Simulation summary

[r2SCAN] Y₃Ag₄SnS₈ [R3̄m]: formation energy = -1.22 eV atom⁻¹
[r2SCAN] Ni₁₄CuGa [Amm2]: n(Ni 3d) per atom summed over filled states = 8.8, DOS-weighted average of E − EF over occupied Ni 3d states = -2.23 eV, n(Cu 3d) per atom summed over filled states = 9.7, DOS-weighted average of E − EF over occupied Cu 3d states = -3.26 eV, n(Ga 4s) per atom summed over filled states = 1.3, DOS-weighted average of E − EF over occupied Ga 4s states = -7.94 eV